Computed values

r²SCAN+U predicts that WSiO4 (Cmcm) has a heat of formation of -2.42 eV/atom.

r²SCAN+rVV10 gives K2ZrTe3 (C2/m, monoclinic) a magnetic moment per atom of 0.00 μ_B/atom.

DFT-r2SCAN gives Sc5Ti2B8C2H2 (R3m) a heat of formation of -0.88 eV/atom.

r²SCAN+rVV10 gives Na5Al32Ge4 (P4mm) a bulk modulus K of 55 GPa.

DFT-r2SCAN predicts that the (1 0 0) surface plane of Sc6InGa (Fm-3m, cubic) has a surface energy of 1.23 J m⁻².

r²SCAN+rVV10 predicts that Gd2IrTe (Pnma, orthorhombic) has a volume per atom of 25.9 Å3/atom.

DFT-r2SCAN gives the (1 0 0) surface plane of Ta2WRe4Al (I4/mmm, tetragonal) a WF of 4.81 eV.

r²SCAN+rVV10 predicts that Nb2O2F3 (C2/c, monoclinic) (remark: the magnetic order is undecided) has a maximum atomic magnetic moment μ_max of 0.21 μB, a saturation magnetisation μ_0M_s of 0.00 T and an energy gain of the FM state over the most stable alternative spin configuration of -1 meV per magnetic atom.

r²SCAN, over all directions predicts that Ag3Zn8AuSc4O16 (P-3m1, trigonal) has a m_e* of 0.54 m₀.

DFT-r2SCAN gives Gd4Fe3O12 (P-1, triclinic) a shear elastic modulus of 64 GPa and a modulus of elasticity of 162 GPa.

DFT-r2SCAN gives a neutral oxygen-site vacancy in LiZnTi4O8 (F-43m, cubic) (in the oxygen-rich limit) an energy of formation of 4.98 eV.

DFT-r2SCAN gives SrO2 (Pa-3, cubic) a crystallographic density D_x of 4.17 g/cm3 and an energy of cohesion of 4.48 eV/atom. Measurements on SrO2 (tetragonal, I4/mmm) find a density of 4.78 g/cm³ (298 K).

r²SCAN+U predicts that Sr5Ti2O9 (I4/mmm, tetragonal) has a calculated E_g (direct) of 2.75 eV.

DFT-r2SCAN predicts that the (1 0 0) surface plane of MgZn2O3 (Cmc21, orthorhombic) has a surface energy of 1.19 J m⁻².

r²SCAN+rVV10 predicts that Y4PI5 (C2/m, monoclinic) has a bulk modulus K of 33 GPa.

r²SCAN+rVV10 predicts that BaSrCuGaO3Se (P4/nmm) has a magnetic moment per atom of 0.00 μ_B/atom.